Simulation summary

| Compound | Symmetry | System | Method | Result |
|---|---|---|---|---|
| ScFe4Al8 | I4/mmm | Ni substituting for Fe, 1 in 8 | GAM | density of states within about 0.4 eV of the Fermi energy 0.569 states/eV per atom; DOS spin polarization near EF -35.57 %; net spin magnetisation per cell 11.54 μB; maximum site-projected spin moment 2.037 μB |
| germanium monosulfide (GeS) | Cmcm, orthorhombic | - | vdW-DF3-opt2 | density of states within about 0.4 eV of the Fermi energy 0.084 states/eV per atom |